crystal  symmetry  system  method  remark  result
YZrNi8B2  P6/mmm, #191  -  RPA on RPBE's orbitals, for r²SCAN's lowest face  -  γ_RPA 2.28 J m-2
BaCd3Ga  I4mm, #107  -  r²SCAN+rVV10  -  shear elastic modulus 23 GPa; tensile modulus 59 GPa
Ag2MgSiTe4  I-42m, #121  silicon-site manganese  r²SCAN+rVV10, against HSE06's band edges  -  donor energy level below the bottom of the conduction band 1.25 eV; EA − EV 0.53 eV; distance of the deepest charge transition level from the closer band edge 0.53 eV; defect-related photoluminescence (PL) peak energy 0.80 eV; defect capture barrier Eb (classical) 1.74 eV
FeCu3Al6  P3m1, #156  -  r2SCAN meta-GGA  -  E_f -0.2 eV/atom
La4Te3S  R-3m, #166  -  r²SCAN+rVV10  -  shear elastic modulus 29 GPa; tensile modulus 76 GPa
Bi4SeS5  C2/m, #12  sodium interstitial  the study of a defect (r²SCAN+rVV10, against HSE06's band edges)  -  E_f(defect) at EF = (EV + EC)/2 for the most favorable chemical potentials -1.04 eV; interstitial formation energy at mid-gap (elemental reference) -3.10 eV
NdSbSe  Pnma, #62  (100) surface  r2SCAN meta-GGA  -  work function Φ 5.0 eV
ScTa2C3  Immm, #71  (010) surface  r2SCAN meta-GGA  on (010), with the saddle 0.37 eV below the gas  Ea(H2O(g) dissociative adsorption, r2SCAN) 0.00 eV